Calculated properties

r2SCAN meta-GGA gives an ordered alloy with P on 1 of 8 As sites in GaAs [F-43m] (neutral Ga8As7P cell of symmetry F-43m, in tension along [111], other stresses relaxed) a lateral strain ε_lat normal to the plane containing the load axis and [1-10] at 1% longitudinal tensile strain of -0.2 %, a lateral strain ε_lat normal to the plane containing the load axis and [1-10] at 2.5% longitudinal tensile strain of -0.4 %, a lateral strain ε_lat normal to the plane containing the load axis and [1-10] at 5% longitudinal tensile strain of -0.7 %, a lateral strain ε_lat normal to the plane containing the load axis and [1-10] at 7.5% longitudinal tensile strain of -1.0 %, a lateral strain ε_lat normal to the plane containing the load axis and [1-10] at 10% longitudinal tensile strain of -1.2 % and a lateral strain ε_lat normal to the plane containing the load axis and [1-10] at 12.5% longitudinal tensile strain of -1.3 %.
r2SCAN meta-GGA predicts that Si (elemental silicon) [No. 227] (stretched along [100] with all other stress components relaxed to a constant 8 GPa hydrostatic pressure, stress and strain in excess of their hydrostatic values) (remark: past the first instability in r2SCAN) has a lateral strain ε_lat normal to the plane containing the load axis and [010] at 22.5% longitudinal tensile strain of -5.4 %, a lateral strain ε_lat normal to the plane containing the load axis and [010] at 23.8% longitudinal tensile strain of -6.1 %, a lateral strain ε_lat normal to the plane containing the load axis and [010] at 25% longitudinal tensile strain of -6.7 %, a lateral strain ε_lat normal to the plane containing the load axis and [010] at 26.2% longitudinal tensile strain of -7.6 % and a lateral strain ε_lat normal to the plane containing the load axis and [010] at 27.5% longitudinal tensile strain of -8.5 %.